HfF₄(100) slab, reaction HfH2* + 2 F* → Hf vacancy + HfH2F2(g) at a top Hf atom (originally bonded to 6 F), 1.52 nm² slab cell by ωB97M-V//r2SCAN+rVV10 (remark: not checked against measurements) -> desorption energy (E_des) of the etch product 3.57 eV
BBr₃* dissociation to BBr₂* + Br* at the (110) surface of tungsten by RPBE//rev-vdW-DF2 (remark: the saddle is mainly another motion than the bond's breaking) -> E_a from the adsorbed reactant 0.12 eV, transition-state level on the energy profile, with the gas-phase reactant as zero 0.21 eV
gaseous RhI3, name: rhodium triiodide by B2GP-PLYP-D3(BJ)//ωB97X-D3(BJ) (remark: a ground state's spin is unsure) -> E(triplet) − E(singlet) 0.71 eV
amorphous HfO₂ film surface with an areal OH density of 6.7/nm², reaction [C2H3O2]* + Hf(MeCp)2Me(OMe) → Me* + [C2H3O2]Hf(MeCp)2(OMe)* (Hf(MeCp)2Me(OMe) = methoxo(methyl)bis(methylcyclopentadienyl)hafnium) at a full inhibitor layer of acetic acid (bound by AcOH + OH* → C2H3O2* + H2O; 6.7 per nm²), less one molecule per cell,, in-plane cell area 1.19 nm² by r2SCAN+rVV10 (remark: not checked against measurements; one patch of a glass that a learned potential made) -> apparent activation energy relative to the separated reactants 0.96 eV, reaction barrier from the adsorbed state 1.71 eV, energy of the adsorbed products relative to the separated reactants 0.49 eV
breakup of surface-bound CH₃OH into adsorbed CH₃ and OH fragments on the (111) face of rhodium already carrying 9.9 CO per square nanometer, slab cell with a surface area of 1.01 nm² by harmonic transition-state theory on r2SCAN+rVV10//rev-vdW-DF2 (remark: the same calculation in rev-vdW-DF2 missed its lab check on clean surfaces' barriers; the barrier may be too high, as the path starts above the reactants' lowest state; the slab's lower magnetic state isn't used) -> log10 of the forward rate coefficient in s⁻¹ at 200 °C -8.7, log10 of the forward rate coefficient in s⁻¹ at 300 °C -4.9, log10 of the forward rate coefficient in s⁻¹ at 400 °C -2.1, base-10 logarithm of the per-site reverse rate constant in s⁻¹ at 300 °C and unit coverages -1.4, log₁₀ of the reaction probability per gas-surface collision at 300 °C, without blocking by the layer -13.8
a free-standing (100) film of 6 cation layers cut from antipolar orthorhombic (Pbca) ZrO2, indexed on a 10.1 × 5.3 × 5.1 Å cell, with 1 × (O replaced by 2 F) on each face per 27 Å² cell by r2SCAN+rVV10 (remark: not checked against measurements) -> mean Bader charge of the cations in cation layer 1, counted inward from the surface and averaged over the two faces 2.68 e, mean Bader charge of the cations in cation layer 2, counted inward from the surface and averaged over the two faces 2.67 e, mean Bader charge of the cations in cation layer 3, counted inward from the surface and averaged over the two faces 2.68 e
cyclo-[CH₂CH₂CH₂CH₂CH₂CH₂] on Al-terminated RuAl(100) by optB88-vdW//rev-vdW-DF2 (remark: the same calculation in rev-vdW-DF2 missed its lab check) -> adsorption energy ΔE_ads (exothermic negative) -0.52 eV, ΔE_form (ref. CH₄(g) and H₂(g)) 3.31 eV
adsorbed H₂S on a bare β-Si₃N₄ (0001) surface, molecular adsorbate, areal density 0.67 nm⁻² by r2SCAN+rVV10 (remark: the surface is metastable, as it has a lower form; at best metastable, as a reacted form is lower in r2SCAN+rVV10) -> adsorbate net charge from Bader analysis 0.05 e, adsorbate-induced shift of the vacuum level -0.68 eV
wurtzite-structure (B4) CoO(0001) with 5.7 bridging OH per nm², standing in for the native oxide of cobalt, MoCl5 adsorbed on a full inhibitor layer of butanethiol (bound by BuSH + OH* → C4H9S* + H2O; 5.7 per nm²), in-plane cell area 1.40 nm² by HSE06-D3(BJ)//r2SCAN+rVV10 (remark: not checked against measurements; its electronic state is in doubt) -> energy change on adsorption of the intact molecule (negative if bound) -0.32 eV
the reaction SiF* + H* → HF* + Si* on Si/Ti-terminated C54-TiSi2(131) (axes a < b < c) by RPBE//rev-vdW-DF2 (remark: not checked against measurements) -> reaction energy with each species adsorbed separately 0.50 eV
a-InGaZnO₄ obtained at a quenching rate of 3 K ps⁻¹, O atom (of a hydroxyl; neighbours Zn at 1.97 Å (which has 4 O), Zn at 2.05 Å (4 O), In at 2.22 Å (5 O); H at 0.984 Å; 0.98 Å from the defect) at an O vacancy holding two H (charge +2; as one H on metal and a hydroxyl; the missing O was bonded to 3 Ga; nearest metals Ga at 1.6 Å, Ga at 2.1 Å, Ga at 2.7 Å, Ga at 2.9 Å and In at 3.4 Å) by r2SCAN ΔSCF (remark: a learned potential made the glass; includes a lasting rearrangement of the glass; without the cell's charged background, about 0.2 eV higher per unit of positive charge) -> O 1s core-level shift (CLS) from the mean O binding energy in the pristine film 1.27 eV
reaction NbH3Cp2* → NbH3(Cp)* + (Cp)* on Si-terminated NbSi2(10-12) by harmonic transition-state theory on RPBE//rev-vdW-DF2 (remark: the surface itself rearranges) -> base-10 logarithm of the per-site reverse rate constant in s⁻¹ at 300 °C and unit coverages -2.7
am-Al₂O₃ with a surface OH concentration of 7.2 per nm², surface O atom (bonded to H and 2 Al; donating an H bond to O; 2.5 Å below the adsorbate-free surface's top heavy atom) beside reacted CF3COOH (split into C2F3O2 (on Al) and H (on O)), at a coverage of 0.90/nm² by r2SCAN on r2SCAN+rVV10 geometries (remark: one small patch, and a learned potential made the glass; the surface is metastable, as it has a lower form; other products may be lower) -> initial-state Bader charge of O (no core hole) -1.56 e, Bader charge on O in the core-hole state, including the charge of the hole -0.91 e
aqueous conversion of [HfCl(OH)(H2O)6]²⁺ (dodecahedral, singlet) to [HfCl(OH)(H2O)4]²⁺ (octahedral, singlet), stoichiometry completed with H₂O(l) by PBE0-D3(BJ)/SMD//B3LYP-D4 with no outer waters (remark: not checked against measurements) -> standard Gibbs free energy change at 25 °C -3.0 kJ mol⁻¹
amorphous multicomponent oxide with In, Ga and Zn cations in a mole ratio of 5:1:3, O atom (bonded to 2 In, 1 Ga and 1 Zn; 3.32 Å from the defect) at an O vacancy holding two H (charge +2; as one H on metal and a hydroxyl; the missing O was bonded to 3 In and 1 Zn; nearest metals In at 2.1 Å, In at 2.1 Å, In at 2.6 Å, Zn at 2.7 Å and In at 3.6 Å) by LAK on r2SCAN geometries (remark: such values missed their lab check; a learned potential made the glass; includes a lasting rearrangement of the glass) -> C_Q (e²qQ/h) of ¹⁷O 1.32 MHz
reaction ring-C6* → chain-C6* on Al/Rh-terminated RhAl(110), chain-C6: a chain of bare carbon atoms, ring-C6: a ring of bare carbon atoms by harmonic transition-state theory on r2SCAN+rVV10//rev-vdW-DF2 (remark: the same calculation in rev-vdW-DF2 missed its lab check on barriers) -> log10 of the forward rate coefficient in s⁻¹ at 200 °C 9.4, log10 of the forward rate coefficient in s⁻¹ at 300 °C 10.1, log10 of the forward rate coefficient in s⁻¹ at 400 °C 10.6, log10 of the reverse rate constant in s⁻¹ at 300 °C -6.7
the gas-phase ion-pair formation e⁻ + CH2FI → CH2I⁺ + F⁻ + e⁻ by ωB97M-V//ωB97X-D3(BJ) (remark: not checked against measurements) -> 0 K thermochemical limit for the reaction 9.65 eV
isolated neutral Zn–Sn diatomic system, lowest state found, impact parameter b = 0, vs. E_cm by scalar-relativistic LDA (remark: not checked against measurements) -> r_min(E = 1000 eV) 0.630 Å, r_min(E = 3000 eV) 0.4548 Å
clean Si(100)-p(2×2) surface with asymmetric dimers, Si atom (bonded to 3 C and N) of intact adsorbed SiMe3(NMe2), at a coverage of 0.85/nm² by r2SCAN on r2SCAN+rVV10 geometries -> initial-state Bader charge of Si (no core hole) 2.82 e, Bader charge on Si in the core-hole state, including the charge of the hole 1.95 e, Bader electron gain ΔN of the adsorbate in response to core ionization (overestimates the transferred charge) 0.17
amorphous In2O3, O atom (bonded to 3 In; 3.75 Å from the defect) at interstitial H (charge -1; as H on metal; nearest metals In at 1.8 Å, In at 1.9 Å, In at 2.8 Å, In at 2.9 Å and In at 3.5 Å) by HSE06 on r2SCAN geometries (remark: such values missed their lab check; a learned potential made the glass; usually not the lowest form at this charge) -> C_Q (e²qQ/h) of ¹⁷O 4.69 MHz
zinc-blende aluminum monophosphide (F4̄3m), Ta dopant on an Al site, neutral defect with 2 unpaired electrons, concentration 1 × 10²⁰ cm⁻³ by HSE06 (partly with r2SCAN force constants) + T-matrix and Boltzmann transport (remark: the same calculation in r2SCAN missed its lab check; leaves out scattering by the defect's spin or reorientation) -> lattice thermal conductivity (LTC) at T = 200 K 50.7 W/mK, lattice thermal conductivity (LTC) at T = 400 K 31.8 W/mK, lattice thermal conductivity (LTC) at T = 600 K 23.2 W/mK
am-SiO₂ with a surface OH concentration of 4.1 per nm², C atom (in C3H7ClSi; bonded to 2 H, C and Si) of the adsorbed product of the step O-H* + O-Si(nPr)Cl2* → (O)2Si(nPr)Cl* + HCl (earlier: Si(nPr)Cl3 binds at O-H and loses Cl as HCl), at a coverage of 0.69/nm² by r2SCAN on r2SCAN+rVV10 geometries (remark: one small patch, and a learned potential made the glass; the surface is metastable, as it has a lower form; the product may have lower forms) -> initial-state Bader charge of C (no core hole) -0.70 e, Bader charge on C in the core-hole state, including the charge of the hole -1.41 e, Bader electron gain ΔN of the adsorbate in response to core ionization (overestimates the transferred charge) 0.12
interstitial Pt inside the layer in free-standing monolayer 1T-PtSe2 by hybrid DFT (HSE06) (remark: the same atoms are lower as another defect; such sites, shapes and spins missed their lab check) -> total magnetic moment (spin only) in charge state +1 1 Bohr magnetons, total magnetic moment (spin only) in charge state 0 0.0 Bohr magnetons, total magnetic moment (spin only) in charge state -1 3 Bohr magnetons
a-MoO₃ surface (4.1 OH nm⁻²) representing the native oxide of molybdenum, reaction [C4H9O3P]H* + HfCl4 → [C4H9O3P]HfCl3* + HCl at a full inhibitor layer of butylphosphonic acid (bound by BuPO3H2 + OH* → PC4H10O3* + H2O; 3.4 per nm²), less one molecule per cell,, in-plane cell area 1.46 nm² by rev-vdW-DF2//r2SCAN+rVV10 (remark: not checked against measurements; a structure isn't fully relaxed; from a constrained structure, not a true saddle; one patch of a glass that a learned potential made; the reference layer relaxed to a lower form) -> apparent activation energy relative to the separated reactants -0.59 eV, reaction barrier from the adsorbed state 0.39 eV
tetragonal P42/nmc HfO₂ with Al and Ta substituting 6.25% and 6.25% of the cations, respectively, fully relaxed Hf₂₈Al₂Ta₂O₆₄ supercell, one special quasi-random structure by r2SCAN+rVV10 (remark: this method missed its lab check; the tetragonal cell is distorted, and is tetragonal only on average) -> tr(ε^S)/3 (static, relative) 24.7, lowest principal clamped static permittivity ε^S 16.1, intermediate principal value of the clamped static dielectric tensor 26.8, highest principal static k value at fixed strain 31.0
Ge (germanium) (Fd3̄m), Pt in an interstitial site at the intrinsic (111) stacking fault, defect charge of 0 by HSE06 on r2SCAN geometries (VASP) (remark: not checked against measurements) -> segregation energy for the most stable site in the planar fault, with negative values meaning binding -0.313 eV
rutile-structured TiO₂ with 2 aluminum substituted for titanium and 1 missing oxygen atom per 16 formula units, +1% biaxially strained (100) film, most stable arrangement identified, space group P1, axes as in ideal rutile, single-domain state at constant strain and 0 K by r2SCAN+rVV10 with PBEsol's Born charges and ε∞ (remark: this method missed its lab check; the rutile cell can't hold a distortion that may lower it; the cell is polar, so this may be a frozen ferroelectric's response; undoped rutile TiO2 comes out much too soft) -> smallest eigenvalue of the static dielectric tensor 68.7, second-largest eigenvalue of the total (electronic + ionic) dielectric tensor 131, largest principal static dielectric constant 357
reaction SiN(CH3)2* → N(CH3)2* + Si* on Si-terminated MnP-type RhSi(011) (axes b < a < c) by rev-vdW-DF2 (remark: not checked against measurements) -> reaction energy with each species adsorbed separately -0.07 eV
isolated neutral B–Ti diatomic system, lowest state found, referenced to the free atoms by scalar-relativistic r2SCAN (remark: not checked against measurements) -> interaction energy ΔE_int at 0.35 Å 724.4 eV, interaction energy ΔE_int at 0.4 Å 519.4 eV, interaction energy ΔE_int at 0.45 Å 385.3 eV, interaction energy ΔE_int at 0.5 Å 292.8 eV
AlHCl* dissociation to AlCl* + H* at the (111) surface of copper by optB88-vdW//rev-vdW-DF2 (remark: the same calculation in rev-vdW-DF2 missed its lab check) -> E_a from the adsorbed reactant 0.06 eV
electron-induced dipolar dissociation of gaseous RhCl(CO)₃ into Cl⁻ and Rh(CO)₃⁺ by ωB97M-V//ωB97X-D3(BJ) (remark: not checked against measurements) -> 0 K thermochemical limit for the reaction 7.39 eV
rock salt GaN with Si on 18.8% of the cation sites and compensating vacancies on 6.25% of the cation sites, stress-free, one quasi-random Ga36Si9N48 cell by HSE06 on r2SCAN+rVV10 geometries (remark: this method missed its lab check) -> calculated VBM–CBM gap (counting any defect levels) 2.54 eV